Simulation summary

* amorphous SiO2 surface with 4.1 OH groups per square nanometer, reaction (O)2GaMe* + H2O → (O)2Ga(OH)* + CH4 (co-reactant's ligand exchange; following O-H* + GaMe3 → O-GaMe2* + CH4 and then O-H* + O-GaMe2* → (O)2GaMe* + CH4; the grafted Ga is bonded to two O of the surface), 1.45 nm² cell: r²SCAN+rVV10 (remark: one patch of a glass that a learned potential made) zero-point correction to the barrier height measured from the adsorbed reactants -0.16 eV, zero-point energy correction to the transition-state energy relative to the separated reactants -0.04 eV, ΔE_ZPE for reactant adsorption before reaction 0.12 eV, zero-point energy correction to the reaction energy (separated reactants to separated products) 0.03 eV